Formula  Symmetry  Functional  V/N [Å³ per atom]
NbV$_{5}$Sn$_{2}$  P$\bar{4}$m2  AM05  15